Relaxed structures from a DFT study of interstitial Na at the threading edge (a-type) dislocation in ZnO (P63mc)

They can include metastable forms and reference structures, such as a clean host or a free molecule. Learned potentials proposed many of the starting structures, and made any amorphous part.

The defect in the dipole's cell (NaO340Zn340, charge +3), relaxed in r2SCAN:
681
Lattice="27.3351 0 0 1.646 28.0585 -0.0001 0 0 10.4225" pbc="T T T"
Zn 16.253 0.249 0.012
Zn 19.643 0.168 0.011
Zn 6.195 9.218 0.003
Zn 9.113 9.177 0.007
Zn 10.732 11.938 -0.001
Zn 7.666 12.093 0.01
Zn 12.281 14.731 0.001
Zn 6.097 14.901 0.005
Zn 9.221 14.894 0.007
Zn 13.852 17.542 0.01
Zn 4.521 17.698 0.001
Zn 7.654 17.747 0.005
Zn 10.783 17.693 0.009
Zn 21.307 19.513 0.037
Zn 18.587 20.154 0.004
Zn 15.543 20.339 0.037
Zn 9.249 20.54 0.004
Zn 12.426 20.471 0.015
Zn 14.321 23.144 0.032
Zn 10.973 23.257 0
Zn 12.706 25.922 0.001
Zn 17.784 22.911 0.106
Zn 19.605 25.5 0.062
O 9.126 9.223 1.947
O 6.19 9.258 1.942
O 22.878 11.26 1.95
O 21.325 14.052 1.936
O 18.259 14.177 1.943
O 24.36 14.222 1.947
O 19.809 16.842 1.868
O 22.807 16.984 1.932
O 21.28 19.69 1.897
O 19.632 0.126 2.004
O 16.263 0.212 2.008
O 23.03 0.189 1.982
O 26.469 0.336 1.973
O 2.579 0.518 1.975
O 12.793 0.472 1.985
O 9.384 0.643 1.988
O 6 0.664 1.984
O 17.963 2.892 1.982
O 21.321 2.861 1.978
O 24.711 2.931 1.972
O 14.58 3.011 1.987
O 0.806 3.08 1.972
O 4.256 3.291 1.983
O 11.131 3.25 1.987
O 7.695 3.463 2.002
O 19.664 5.61 1.969
O 22.992 5.617 1.966
O 16.334 5.685 1.973
O 26.347 5.71 1.967
O 12.968 5.844 1.98
O 2.41 5.889 1.974
O 5.872 6.2 1.997
O 9.52 6.152 1.997
O 21.326 8.408 1.958
O 18.141 8.458 1.961
O 24.513 8.467 1.958
O 15.005 8.61 1.964
O 27.655 8.636 1.961
O 11.967 8.84 1.964
O 3.36 8.871 1.959
O 19.767 11.257 1.951
O 16.691 11.409 1.957
O 25.946 11.434 1.957
O 1.621 11.685 1.96
O 13.691 11.672 1.964
O 4.57 11.985 1.955
O 10.744 11.959 1.959
O 7.666 12.107 1.963
O 15.29 14.512 1.963
O 27.349 14.508 1.956
O 12.297 14.746 1.966
O 3.008 14.758 1.96
O 6.093 14.904 1.966
O 9.227 14.898 1.968
O 16.894 17.348 1.971
O 25.751 17.328 1.953
O 1.43 17.552 1.961
O 13.87 17.557 1.976
O 4.515 17.696 1.964
O 7.656 17.742 1.968
O 10.792 17.692 1.972
O 18.638 20.117 1.968
O 24.051 20.155 1.951
O 27.078 20.334 1.962
O 15.551 20.358 1.999
O 2.864 20.459 1.961
O 6.049 20.529 1.965
O 9.251 20.53 1.971
O 12.429 20.462 1.98
O 21.474 22.671 2.009
O 24.921 22.92 1.97
O 17.616 23.034 2.044
O 14.279 23.143 2.009
O 28.3 23.097 1.969
O 4.316 23.224 1.968
O 10.959 23.246 1.979
O 7.643 23.275 1.971
O 23.043 25.505 1.99
O 26.461 25.661 1.978
O 2.555 25.835 1.972
O 16.027 25.806 1.98
O 12.687 25.92 1.989
O 5.957 25.966 1.974
O 9.325 25.993 1.98
O 19.588 25.422 2.081
Zn 20.246 21.2 2.538
Zn 17.643 24.928 2.507
Zn 19.635 2.025 2.601
Zn 16.25 2.118 2.603
Zn 23.035 2.075 2.596
Zn 26.461 2.215 2.592
Zn 2.575 2.397 2.594
Zn 12.798 2.353 2.603
Zn 9.366 2.532 2.603
Zn 6.008 2.551 2.6
Zn 21.33 4.737 2.594
Zn 17.986 4.768 2.597
Zn 24.689 4.803 2.592
Zn 0.745 4.946 2.594
Zn 14.622 4.889 2.599
Zn 11.19 5.116 2.606
Zn 4.188 5.154 2.605
Zn 7.69 5.356 2.614
Zn 16.531 7.539 2.6
Zn 19.721 7.472 2.597
Zn 22.935 7.478 2.595
Zn 26.132 7.56 2.597
Zn 1.92 7.699 2.599
Zn 13.409 7.666 2.603
Zn 4.928 7.891 2.602
Zn 10.394 7.863 2.605
Zn 18.183 10.308 2.598
Zn 21.324 10.258 2.595
Zn 24.465 10.315 2.597
Zn 15.103 10.459 2.602
Zn 27.537 10.484 2.599
Zn 3.207 10.718 2.596
Zn 12.109 10.691 2.599
Zn 6.149 11.082 2.615
Zn 9.164 11.052 2.617
Zn 19.754 13.097 2.591
Zn 22.894 13.097 2.593
Zn 16.665 13.252 2.597
Zn 25.954 13.281 2.595
Zn 1.605 13.541 2.594
Zn 13.702 13.53 2.599
Zn 4.596 13.827 2.608
Zn 10.712 13.803 2.611
Zn 7.657 13.946 2.618
Zn 21.339 15.874 2.58
Zn 18.195 16.004 2.587
Zn 24.404 16.057 2.589
Zn 15.291 16.372 2.602
Zn 27.348 16.365 2.594
Zn 3.023 16.61 2.603
Zn 12.28 16.599 2.611
Zn 9.207 16.749 2.613
Zn 6.099 16.757 2.61
Zn 19.759 18.589 2.584
Zn 22.835 18.79 2.622
Zn 16.999 19.221 2.606
Zn 25.65 19.185 2.591
Zn 1.348 19.41 2.598
Zn 13.948 19.414 2.619
Zn 4.476 19.557 2.599
Zn 7.648 19.604 2.604
Zn 10.817 19.55 2.609
Zn 23.322 21.91 2.581
Zn 15.951 22.208 2.582
Zn 26.662 22.165 2.581
Zn 2.672 22.32 2.585
Zn 12.587 22.322 2.599
Zn 5.99 22.396 2.592
Zn 9.29 22.397 2.597
Zn 21.415 24.629 2.563
Zn 24.808 24.783 2.607
Zn 14.32 25.013 2.618
Zn 28.223 24.968 2.592
Zn 4.287 25.097 2.59
Zn 7.644 25.147 2.596
Zn 10.982 25.118 2.603
Zn 19.581 27.367 2.623
Zn 23.002 27.404 2.609
Zn 26.436 27.543 2.594
Zn 2.546 27.714 2.591
Zn 16.104 27.68 2.608
Zn 5.966 27.846 2.593
Zn 12.691 27.804 2.601
Zn 9.329 27.872 2.6
Zn 7.646 8.361 2.769
Na 19.303 23.324 3.573
O 21.328 15.88 4.531
O 18.195 16.014 4.546
O 24.385 16.069 4.548
O 19.791 18.658 4.511
O 20.095 21.435 4.538
O 19.635 2.044 4.59
O 16.245 2.142 4.593
O 23.026 2.08 4.584
O 26.455 2.237 4.578
O 2.574 2.422 4.583
O 12.809 2.356 4.594
O 9.376 2.536 4.598
O 6.007 2.559 4.594
O 17.986 4.787 4.579
O 21.33 4.756 4.574
O 24.686 4.821 4.573
O 14.621 4.912 4.583
O 0.743 4.97 4.575
O 11.189 5.133 4.595
O 4.197 5.179 4.592
O 7.695 5.33 4.616
O 16.529 7.549 4.567
O 19.72 7.485 4.565
O 22.935 7.492 4.563
O 26.132 7.571 4.562
O 1.923 7.708 4.562
O 13.404 7.674 4.567
O 4.923 7.898 4.559
O 10.392 7.866 4.565
O 7.639 8.08 4.609
O 18.175 10.311 4.562
O 21.323 10.266 4.559
O 24.47 10.32 4.56
O 15.091 10.455 4.567
O 27.546 10.481 4.565
O 3.22 10.716 4.564
O 12.092 10.686 4.569
O 6.169 11.033 4.562
O 9.14 10.999 4.567
O 19.746 13.1 4.553
O 22.897 13.102 4.553
O 16.652 13.25 4.561
O 25.96 13.279 4.559
O 1.619 13.529 4.564
O 13.684 13.516 4.57
O 4.613 13.801 4.567
O 10.691 13.774 4.572
O 7.655 13.915 4.572
O 15.282 16.359 4.573
O 27.347 16.351 4.564
O 3.028 16.591 4.569
O 12.266 16.576 4.578
O 6.1 16.737 4.573
O 9.199 16.729 4.576
O 22.734 18.839 4.551
O 16.984 19.215 4.578
O 25.618 19.17 4.561
O 1.333 19.394 4.571
O 13.938 19.393 4.593
O 4.47 19.544 4.572
O 10.811 19.536 4.582
O 7.643 19.592 4.575
O 23.295 21.904 4.604
O 15.854 22.179 4.614
O 26.65 22.159 4.585
O 2.666 22.318 4.576
O 12.564 22.316 4.591
O 5.986 22.396 4.576
O 9.285 22.396 4.582
O 21.24 24.528 4.6
O 17.813 24.78 4.611
O 24.749 24.786 4.603
O 14.377 25.022 4.616
O 28.203 24.98 4.584
O 4.281 25.11 4.579
O 11 25.128 4.592
O 7.648 25.159 4.582
O 19.571 27.401 4.621
O 22.971 27.372 4.604
O 16.137 27.644 4.604
O 26.421 27.556 4.585
O 2.539 27.735 4.58
O 12.708 27.81 4.594
O 5.965 27.862 4.583
O 9.336 27.884 4.589
Zn 19.642 0.178 5.224
Zn 23.023 0.201 5.205
Zn 16.26 0.275 5.226
Zn 26.466 0.359 5.198
Zn 2.578 0.539 5.197
Zn 12.8 0.481 5.215
Zn 9.384 0.648 5.206
Zn 5.998 0.671 5.202
Zn 17.965 2.921 5.209
Zn 21.327 2.888 5.202
Zn 24.709 2.946 5.194
Zn 14.575 3.041 5.204
Zn 0.805 3.096 5.193
Zn 4.258 3.304 5.195
Zn 11.13 3.259 5.203
Zn 7.693 3.437 5.204
Zn 19.667 5.62 5.195
Zn 22.995 5.625 5.191
Zn 16.332 5.69 5.194
Zn 26.35 5.71 5.185
Zn 12.955 5.843 5.184
Zn 2.422 5.883 5.176
Zn 5.909 6.212 5.162
Zn 9.488 6.153 5.169
Zn 21.327 8.404 5.197
Zn 18.144 8.451 5.2
Zn 24.512 8.459 5.196
Zn 15.01 8.596 5.203
Zn 27.648 8.62 5.198
Zn 11.979 8.828 5.205
Zn 3.344 8.862 5.202
Zn 6.195 9.217 5.214
Zn 9.112 9.177 5.219
Zn 19.764 11.248 5.201
Zn 22.88 11.253 5.201
Zn 16.685 11.398 5.204
Zn 25.95 11.424 5.199
Zn 1.622 11.674 5.202
Zn 13.686 11.658 5.204
Zn 10.731 11.937 5.211
Zn 4.578 11.967 5.209
Zn 7.665 12.092 5.221
Zn 21.323 14.047 5.198
Zn 18.249 14.173 5.2
Zn 24.367 14.222 5.195
Zn 15.274 14.497 5.2
Zn 27.362 14.496 5.199
Zn 3.02 14.747 5.207
Zn 12.28 14.729 5.213
Zn 6.095 14.899 5.216
Zn 9.219 14.891 5.219
Zn 19.806 16.871 5.217
Zn 22.792 16.994 5.18
Zn 16.878 17.336 5.189
Zn 25.759 17.319 5.199
Zn 1.437 17.544 5.207
Zn 13.85 17.536 5.221
Zn 4.517 17.696 5.212
Zn 7.651 17.745 5.216
Zn 10.78 17.687 5.221
Zn 21.213 19.815 5.231
Zn 18.607 20.102 5.184
Zn 24.05 20.138 5.223
Zn 27.069 20.328 5.21
Zn 2.859 20.465 5.208
Zn 6.043 20.538 5.21
Zn 9.24 20.537 5.215
Zn 12.41 20.46 5.229
Zn 24.928 22.927 5.242
Zn 28.298 23.113 5.209
Zn 4.311 23.242 5.204
Zn 14.199 23.157 5.237
Zn 7.633 23.291 5.208
Zn 10.934 23.263 5.22
Zn 22.976 25.489 5.215
Zn 26.448 25.682 5.208
Zn 16.101 25.798 5.227
Zn 2.55 25.858 5.2
Zn 12.693 25.937 5.217
Zn 5.954 25.984 5.201
Zn 9.324 26.009 5.207
Zn 15.521 20.328 5.252
Zn 21.56 22.66 5.32
Zn 19.6 25.564 5.3
Zn 17.191 23.177 5.514
O 22.801 16.99 7.13
O 21.29 19.918 7.14
O 18.561 20.19 7.135
O 19.631 0.143 7.212
O 16.262 0.224 7.215
O 23.019 0.178 7.194
O 26.461 0.327 7.186
O 12.826 0.428 7.204
O 2.577 0.514 7.187
O 9.397 0.63 7.201
O 6.004 0.659 7.196
O 17.959 2.894 7.196
O 21.323 2.865 7.189
O 24.708 2.927 7.183
O 14.577 3.013 7.196
O 0.803 3.076 7.184
O 11.142 3.234 7.201
O 4.257 3.288 7.195
O 7.699 3.457 7.214
O 19.664 5.612 7.181
O 22.993 5.62 7.178
O 16.332 5.686 7.185
O 26.346 5.71 7.179
O 12.968 5.845 7.191
O 2.409 5.887 7.185
O 9.525 6.145 7.209
O 5.873 6.198 7.209
O 21.325 8.413 7.169
O 18.141 8.463 7.172
O 24.512 8.471 7.17
O 15.006 8.614 7.177
O 27.654 8.636 7.172
O 11.967 8.839 7.176
O 3.36 8.871 7.17
O 9.126 9.22 7.159
O 6.19 9.258 7.153
O 19.767 11.268 7.164
O 22.874 11.271 7.164
O 16.695 11.421 7.171
O 25.944 11.437 7.167
O 1.621 11.685 7.171
O 13.691 11.671 7.175
O 4.57 11.985 7.167
O 10.744 11.958 7.171
O 7.667 12.107 7.175
O 21.317 14.079 7.151
O 18.269 14.211 7.158
O 24.357 14.229 7.156
O 15.29 14.512 7.173
O 27.348 14.508 7.168
O 12.297 14.745 7.178
O 3.008 14.759 7.171
O 6.093 14.905 7.177
O 9.227 14.899 7.18
O 19.815 16.962 7.159
O 25.751 17.329 7.167
O 16.88 17.351 7.163
O 1.428 17.553 7.172
O 13.866 17.553 7.187
O 4.514 17.697 7.176
O 7.656 17.744 7.18
O 10.793 17.695 7.184
O 24.059 20.157 7.176
O 15.55 20.348 7.211
O 27.063 20.329 7.172
O 2.858 20.459 7.173
O 6.048 20.53 7.177
O 9.253 20.533 7.182
O 12.435 20.469 7.194
O 24.846 22.889 7.223
O 14.336 23.119 7.216
O 28.276 23.087 7.188
O 4.31 23.221 7.182
O 10.979 23.242 7.198
O 7.648 23.273 7.186
O 22.972 25.477 7.207
O 26.434 25.644 7.193
O 16.167 25.684 7.212
O 2.546 25.827 7.185
O 12.724 25.899 7.202
O 5.957 25.962 7.186
O 9.338 25.987 7.193
O 21.34 22.71 7.289
O 17.74 22.916 7.304
O 19.597 25.495 7.265
Zn 19.84 18.806 7.725
Zn 22.749 18.822 7.731
Zn 19.638 2.035 7.817
Zn 16.242 2.121 7.821
Zn 23.032 2.066 7.806
Zn 26.458 2.208 7.803
Zn 12.811 2.322 7.814
Zn 2.574 2.394 7.805
Zn 6.01 2.547 7.812
Zn 9.372 2.523 7.814
Zn 21.331 4.74 7.806
Zn 17.984 4.771 7.809
Zn 24.688 4.8 7.803
Zn 0.743 4.944 7.805
Zn 14.62 4.889 7.812
Zn 11.196 5.105 7.817
Zn 4.188 5.152 7.816
Zn 7.693 5.352 7.825
Zn 16.531 7.541 7.812
Zn 19.721 7.475 7.808
Zn 22.935 7.481 7.806
Zn 26.13 7.561 7.807
Zn 1.919 7.698 7.81
Zn 13.411 7.668 7.814
Zn 4.928 7.89 7.813
Zn 10.395 7.858 7.815
Zn 18.185 10.313 7.81
Zn 21.322 10.264 7.806
Zn 24.462 10.321 7.807
Zn 15.108 10.465 7.813
Zn 27.535 10.485 7.809
Zn 3.207 10.717 7.808
Zn 12.11 10.691 7.811
Zn 9.164 11.05 7.828
Zn 6.148 11.082 7.826
Zn 19.752 13.109 7.802
Zn 22.886 13.112 7.8
Zn 16.677 13.269 7.806
Zn 25.948 13.285 7.803
Zn 1.604 13.541 7.807
Zn 13.704 13.529 7.811
Zn 4.596 13.828 7.82
Zn 10.712 13.802 7.823
Zn 7.657 13.946 7.83
Zn 21.327 15.906 7.789
Zn 18.208 16.049 7.79
Zn 24.391 16.069 7.793
Zn 15.292 16.37 7.814
Zn 27.346 16.364 7.806
Zn 3.021 16.612 7.814
Zn 12.278 16.596 7.823
Zn 6.098 16.758 7.821
Zn 9.207 16.751 7.825
Zn 16.999 19.2 7.825
Zn 25.634 19.18 7.819
Zn 1.338 19.413 7.807
Zn 13.943 19.405 7.834
Zn 4.472 19.56 7.81
Zn 7.648 19.607 7.815
Zn 10.819 19.554 7.821
Zn 19.54 21.82 7.789
Zn 23.168 21.845 7.805
Zn 26.619 22.157 7.792
Zn 2.659 22.32 7.797
Zn 12.614 22.326 7.827
Zn 5.99 22.398 7.804
Zn 9.299 22.399 7.812
Zn 24.755 24.769 7.803
Zn 14.378 25.001 7.819
Zn 28.206 24.962 7.801
Zn 4.283 25.096 7.801
Zn 7.649 25.147 7.807
Zn 11.001 25.117 7.816
Zn 22.985 27.38 7.812
Zn 26.426 27.53 7.806
Zn 16.139 27.596 7.817
Zn 2.542 27.708 7.802
Zn 5.967 27.843 7.805
Zn 12.705 27.787 7.816
Zn 9.335 27.868 7.812
Zn 15.949 22.147 7.909
Zn 21.298 24.608 7.862
Zn 17.837 24.81 7.916
Zn 19.579 27.409 7.856
Zn 7.645 8.361 7.982
O 21.331 15.891 9.742
O 18.182 16.022 9.747
O 19.776 18.747 9.682
O 22.833 18.75 9.69
O 19.635 2.04 9.806
O 16.243 2.127 9.811
O 23.03 2.087 9.793
O 26.457 2.237 9.788
O 12.81 2.347 9.803
O 2.575 2.422 9.794
O 9.377 2.532 9.808
O 6.008 2.557 9.805
O 17.984 4.783 9.79
O 21.329 4.755 9.786
O 24.686 4.823 9.783
O 14.621 4.906 9.795
O 0.744 4.97 9.786
O 11.19 5.13 9.805
O 4.198 5.179 9.803
O 7.696 5.329 9.826
O 16.529 7.547 9.778
O 19.719 7.484 9.776
O 22.933 7.492 9.774
O 26.132 7.571 9.773
O 1.925 7.706 9.773
O 13.405 7.672 9.778
O 4.924 7.897 9.77
O 10.393 7.865 9.776
O 7.639 8.08 9.821
O 18.175 10.312 9.773
O 21.32 10.266 9.77
O 24.469 10.32 9.771
O 15.091 10.456 9.778
O 27.55 10.477 9.774
O 3.222 10.716 9.776
O 12.092 10.685 9.78
O 6.17 11.033 9.774
O 9.14 10.999 9.778
O 19.744 13.103 9.762
O 22.893 13.104 9.761
O 16.654 13.252 9.77
O 25.971 13.266 9.767
O 1.623 13.528 9.776
O 13.683 13.515 9.782
O 4.615 13.802 9.778
O 10.692 13.776 9.783
O 7.657 13.916 9.783
O 24.422 16.036 9.753
O 15.279 16.356 9.785
O 27.358 16.351 9.775
O 3.033 16.593 9.78
O 12.268 16.58 9.79
O 6.104 16.738 9.783
O 9.203 16.732 9.787
O 16.996 19.196 9.797
O 25.631 19.175 9.788
O 1.338 19.397 9.78
O 13.954 19.399 9.806
O 4.474 19.546 9.782
O 10.824 19.543 9.793
O 7.651 19.595 9.786
O 19.475 21.883 9.839
O 23.173 21.869 9.828
O 26.625 22.158 9.795
O 2.661 22.319 9.787
O 12.627 22.327 9.812
O 5.992 22.398 9.788
O 9.305 22.399 9.794
O 24.759 24.779 9.801
O 14.374 25.008 9.806
O 28.205 24.979 9.791
O 4.282 25.11 9.789
O 11.004 25.126 9.8
O 7.651 25.158 9.792
O 22.983 27.391 9.809
O 16.136 27.618 9.806
O 26.423 27.553 9.795
O 2.541 27.734 9.79
O 12.71 27.802 9.805
O 5.966 27.861 9.794
O 9.337 27.882 9.8
O 15.99 22.179 9.874
O 21.295 24.589 9.878
O 17.819 24.806 9.892
O 19.576 27.385 9.852
Zn 19.791 16.906 10.346
Zn 23.031 0.21 10.413
Zn 26.467 0.358 10.407
Zn 2.579 0.538 10.408
Zn 12.811 0.465 10.416
Zn 9.389 0.643 10.416
Zn 6 0.668 10.412
Zn 17.962 2.914 10.417
Zn 21.327 2.885 10.413
Zn 24.713 2.949 10.405
Zn 14.574 3.033 10.415
Zn 0.806 3.096 10.403
Zn 4.259 3.303 10.406
Zn 11.133 3.254 10.41
Zn 7.695 3.436 10.413
Zn 19.665 5.618 10.406
Zn 22.995 5.624 10.402
Zn 16.331 5.688 10.404
Zn 26.351 5.71 10.396
Zn 12.955 5.841 10.395
Zn 2.423 5.882 10.387
Zn 5.91 6.211 10.373
Zn 9.489 6.151 10.379
Zn 21.326 8.405 10.408
Zn 18.144 8.452 10.411
Zn 24.511 8.458 10.407
Zn 15.01 8.596 10.412
Zn 27.65 8.617 10.409
Zn 11.979 8.826 10.415
Zn 3.344 8.861 10.413
Zn 19.763 11.252 10.412
Zn 22.878 11.253 10.41
Zn 16.686 11.401 10.413
Zn 25.953 11.415 10.412
Zn 1.623 11.673 10.412
Zn 13.686 11.657 10.415
Zn 4.579 11.968 10.42
Zn 21.319 14.053 10.407
Zn 18.25 14.182 10.409
Zn 24.378 14.195 10.41
Zn 15.273 14.495 10.412
Zn 27.364 14.495 10.408
Zn 3.022 14.748 10.418
Zn 22.837 16.929 10.406
Zn 16.868 17.331 10.42
Zn 25.769 17.319 10.406
Zn 1.443 17.548 10.418
Zn 24.042 20.136 10.412
Zn 27.079 20.338 10.421
Zn 2.864 20.468 10.419
Zn 6.048 20.54 10.42
Zn 21.347 22.668 10.406
Zn 24.868 22.909 10.404
Zn 28.284 23.112 10.411
Zn 4.311 23.241 10.412
Zn 7.645 23.29 10.415
Zn 23.013 25.507 10.411
Zn 16.11 25.738 10.409
Zn 26.449 25.675 10.413
Zn 2.551 25.856 10.41
Zn 5.956 25.982 10.411
Zn 9.33 26.004 10.416
